DFT results

wurtzite GaN (P63mc), Cd on Ga's site next to Fe on Ga's site, charge -1, spin 5/2, about Cs symmetry | PBEsol on HSE06 geometries | spin population summed over all Cd atoms: 0.02 electrons | spin population summed over all Fe atoms: 3.80 electrons | spin population summed over all Ga atoms: 0.17 electrons | spin population summed over all N atoms: 1.00 electrons